Computed values

[PBEsol on HSE06 geometries] monoclinic ZrO2, Zn_Zr, charge -1, spin 1/2, about C1 symmetry, nucleus: Zr with 7 O at 2.08 to 2.20 Å, 2.08 Å from the atom with the most spin (remark: this charge is never the stable one; the isotropic part is numerically unsure by about 3 MHz; the isotropic part lacks core polarization): isotropic ⁹¹Zr hyperfine coupling a = 10.4 MHz
[DD-PBE0 on HSE06 geometries] HfZrO4 (Pc, No. 7), Co_Hf, polar orthorhombic phase, Hf and Zr in alternate (001) planes, charge 0, spin 5/2, about C1 symmetry, nucleus: Zr with 7 O at 2.05 to 2.29 Å, 3.65 Å from the atom with the most spin (remark: hardly checked against measurements for such a metal; a lower, rearranged state exists; the isotropic part is numerically unsure by about 3 MHz; the isotropic part lacks core polarization): isotropic ⁹¹Zr hyperfine coupling a = -2.33 MHz